formula  symmetry  theory  modulus of elasticity in shear [GPa]  Young's modulus (Y) [GPa]
Mo5NiSi2  P-4m2, #115  r²SCAN  101  268
Sr3Cu4O8  Ibam  r2SCAN+U  36  97